First-principles data

- BiSr2CsO5 (space group Immm): r²SCAN (remark: doubtful) reciprocal of the direction-averaged inverse hole effective mass 1.894 mₑ
- CaGaAl (space group P63/mmc), on the lattice of CaGaSn: r²SCAN DOS within ~0.4 eV of EF 0.446 states/eV per atom
- Pt2Cr (space group Immm), on the lattice of NbPt2: HSE06 DOS within ~0.2 eV of EF 0.624 states/eV per atom, spin polarisation near the Fermi level 44.34 %, maximum spin magnetic moment on a single atom 3.643 Bohr magnetons
- C40 chromium disilicide (space group P6_222), +0.5% uniaxial strain along [0001]: r²SCAN elastic strain energy 0.358 meV atom⁻¹, axial stress under uniaxial loading (tensile positive) 1.996 GPa
- PbAgLu (space group P6_3mc): r²SCAN DOS within ~0.2 eV of EF 0.141 states/eV per atom
- Ag2Cu3 (space group R-3m): PET-OMat-S (machine-learned potential) elastic constant C44 26.92 GPa, Poisson's ratio (Voigt–Reuss–Hill average) 0.375, aggregate compressional wave velocity VP 4.071 km s⁻¹, polycrystalline transverse sound velocity 1.820 km s⁻¹, Debye temperature from elastic constants 251.3 K
- C6H4BBrO2 (space group C2/c), -2.25% biaxial strain in the (001) plane, other dimensions held: LDA (remark: doubtful) reciprocal of the direction-averaged inverse hole effective mass 3.056 mₑ
- Bi2SnTi6 (space group P-62m): r²SCAN calculated band gap 0.0 eV